formula & space group & case & functional & remark & result \\
\hline
SiC & P63mc & C on Si's site at the Si core of the basal 90° Shockley partial, 4H polytype, Burgers vector 1/3⟨1-100⟩, line along ⟨11-20⟩, glide plane (0001), core structure: glide set, with the double-period reconstruction, one defect per 12.3 Å of line & HSE06 on r²SCAN geometries & the same calculation in r2SCAN missed its lab check in Si & defect–dislocation binding energy at E$_F$ = E$_V$ + 0.6 eV, positive for attraction 2.05 eV; defect–dislocation binding energy at E$_F$ = E$_V$ + 2.91 eV, positive for attraction 1.39 eV \\
Ge & Fd-3m & Pb on Ge's site at the Lomer edge dislocation, Burgers vector 1/2⟨110⟩, line along ⟨110⟩, glide plane (001), core structure: 5/7 ring, one defect per 16.1 Å of line & dielectric-dependent r²SCAN hybrid on r²SCAN geometries & the same calculation in r2SCAN missed its lab check in Si; an electronic state is unsure; the crystal between the cell's cores is strongly sheared & segregation energy to the dislocation for charge state 0, sign chosen so that positive means attraction 1.00 eV \\
elemental silicon & Fd$\bar{3}$m, #227 & platinum on the silicon site at the undissociated screw dislocation, Burgers vector 1/2⟨110⟩, line along ⟨110⟩, core structure: glide set, reconstructed with a double period, one defect per 15.4 Å of line & HSE06 on r²SCAN geometries & the same calculation in r2SCAN missed its lab check & defect–dislocation binding energy at E$_F$ = E$_V$ + 0.22 eV, positive for attraction 1.51 eV; defect–dislocation binding energy at E$_F$ = E$_V$ + 0.95 eV, positive for attraction 1.58 eV \\
AlSb & F-43m & Au on Al's site at the Sb core of the 90° Shockley partial, Burgers vector 1/6⟨112⟩, line along ⟨110⟩, glide plane (111), core structure: glide set, with the double-period reconstruction, one defect per 17.5 Å of line & r²SCAN & this method missed its lab check in Si; includes the potential of a charged line, which depends on the cell & defect–dislocation binding energy at E$_F$ = E$_V$ + 0.31 eV, positive for attraction 1.10 eV; defect–dislocation binding energy at E$_F$ = E$_V$ + 0.77 eV, positive for attraction 1.22 eV \\
gallium monophosphide & F$\bar{4}$3m, #216 & tellurium replacing phosphorus at the gallium core of the Lomer edge dislocation, Burgers vector 1/2⟨110⟩, line along ⟨110⟩, glide plane (001), core structure: 5/7 ring, one defect per 15.4 Å of line & dielectric-dependent r²SCAN hybrid on r²SCAN geometries & the same calculation in r2SCAN missed its lab check in Si; includes the potential of a charged line, which depends on the cell; the crystal between the cell's cores is strongly sheared & segregation energy to the dislocation for charge state +1, sign chosen so that positive means attraction 1.34 eV \\
aluminium nitride & P6$_3$mc, #186 & Ti replacing Al at a mixed edge–screw threading dislocation with an a+c Burgers vector, Burgers vector b = 1/3⟨11-23⟩, ξ ∥ [0001], glide plane (1$\bar{1}$00), most stable core structure found, defect spacing of 10.0 Å along the dislocation line & HSE06 on r²SCAN geometries & the same calculation in r2SCAN missed its lab check in Si; may not be converged with the cell's size & segregation energy to the dislocation for charge state +1, sign chosen so that positive means attraction 1.00 eV; segregation energy to the dislocation for charge state 0, sign chosen so that positive means attraction 1.40 eV; segregation energy to the dislocation for charge state -1, sign chosen so that positive means attraction 2.77 eV \\
boron monoarsenide & F$\bar{4}$3m, #216 & In_B at the As core of the 30° Shockley partial dislocation, Burgers vector 1/6⟨112⟩, line along ⟨110⟩, glide plane (111), core structure: glide set, with its core atoms paired along the line, one defect per 13.5 Å of line & HSE06 on r²SCAN geometries & the same calculation in r2SCAN missed its lab check in Si & defect–dislocation binding energy at E$_F$ = E$_V$ + 0.12 eV, positive for attraction 1.29 eV; defect–dislocation binding energy at E$_F$ = E$_V$ + 1.16 eV, positive for attraction 1.29 eV \\
InP & F-43m & Ti on In's site at the In core of the 90° Shockley partial, Burgers vector 1/6⟨112⟩, line along ⟨110⟩, glide plane (111), core structure: glide set, with the double-period reconstruction, one defect per 16.7 Å of line & dielectric-dependent r²SCAN hybrid on r²SCAN geometries & the same calculation in r2SCAN missed its lab check in Si; includes the potential of a charged line, which depends on the cell & binding energy to the dislocation, positive if they attract, Fermi level 64% of the way up the gap, charge +1 at the core and 0 in the bulk 0.39 eV \\
aluminium arsenide & F$\bar{4}$3m, #216 & C_As at the Al core of the 30° Shockley partial dislocation, Burgers vector 1/6⟨112⟩, line along ⟨110⟩, glide plane (111), core structure: glide set, with its core atoms paired along the line, one defect per 16.1 Å of line & HSE06 on r²SCAN geometries & the same calculation in r2SCAN missed its lab check in Si; includes the potential of a charged line, which depends on the cell & defect–dislocation binding energy at E$_F$ = E$_V$ + 0.86 eV, positive for attraction 1.04 eV; defect–dislocation binding energy at E$_F$ = E$_V$ + 1.83 eV, positive for attraction 0.15 eV \\
gallium mononitride & P6$_3$mc, #186 & oxygen on the nitrogen site at the undissociated basal-plane screw dislocation, Burgers vector 1/3⟨11-20⟩, line along ⟨11-20⟩, core structure: shuffle set, in the middle of a six-membered ring, one defect per 12.7 Å of line & HSE06 on r²SCAN geometries & the same calculation in r2SCAN missed its lab check in Si & defect–dislocation binding energy at E$_F$ = E$_V$ + 0.16 eV, positive for attraction 0.66 eV; defect–dislocation binding energy at E$_F$ = E$_V$ + 2.98 eV, positive for attraction 0.66 eV \\
GaAs & F-43m & P on As's site at the Ga core of the 30° Shockley partial, Burgers vector 1/6⟨112⟩, line along ⟨110⟩, glide plane (111), core structure: glide set, with its core atoms paired along the line, one defect per 16.0 Å of line & dielectric-dependent r²SCAN hybrid on r²SCAN geometries & the same calculation in r2SCAN missed its lab check in Si & segregation energy to the dislocation for charge state 0, sign chosen so that positive means attraction 0.08 eV \\
elemental tantalum & Im$\bar{3}$m, #229 & Cl_i at the ⟨100⟩ edge dislocation, slip vector ⟨100⟩ on (011), line sense along ⟨011⟩, one defect per 9.3 Å of dislocation length & r²SCAN on PBEsol geometries & this method missed its lab check & binding energy to the dislocation (positive = attractive) 2.77 eV \\
iridium & Fm$\bar{3}$m, #225 & substitutional Os on the Ir site at the 1/2⟨110⟩ 60° dislocation, Burgers vector b = 1/2⟨110⟩, ξ = ⟨110⟩, glide on (111), linear defect density of 1 per 8.1 Å & GGA-PBEsol & the same calculation in r2SCAN missed its lab check in other metals & binding energy to the dislocation (positive = attractive) 0.05 eV \\
zinc monosulfide & F$\bar{4}$3m, #216 & Cl_S at the S core of the 30° Shockley partial dislocation, Burgers vector 1/6⟨112⟩, line along ⟨110⟩, glide plane (111), core structure: glide set, unreconstructed, one defect per 15.2 Å of line & HSE06 on r²SCAN geometries & the same calculation in r2SCAN missed its lab check in Si; includes the potential of a charged line, which depends on the cell & segregation energy to the dislocation for charge state +1, sign chosen so that positive means attraction 1.44 eV \\
gallium(III) antimonide & F$\bar{4}$3m, #216 & S_Sb at the Sb core of the 90° Shockley partial dislocation, Burgers vector 1/6⟨112⟩, line along ⟨110⟩, glide plane (111), core structure: glide set, with the double-period reconstruction, one defect per 17.3 Å of line & r²SCAN & this method missed its lab check in Si; includes the potential of a charged line, which depends on the cell & segregation energy from the bulk (charge state +1) to the dislocation core (charge state -1), Fermi level at mid-gap, sign chosen so that positive means attraction 1.08 eV \\
aluminum monophosphide & F$\bar{4}$3m, #216 & Si_P at the Al core of the 30° Shockley partial dislocation, Burgers vector 1/6⟨112⟩, line along ⟨110⟩, glide plane (111), core structure: glide set, with its core atoms paired along the line, one defect per 15.5 Å of line & r²SCAN & this method missed its lab check in Si; includes the potential of a charged line, which depends on the cell & defect–dislocation binding energy at E$_F$ = E$_V$ + 1.04 eV, positive for attraction 0.89 eV; defect–dislocation binding energy at E$_F$ = E$_V$ + 1.85 eV, positive for attraction 0.18 eV \\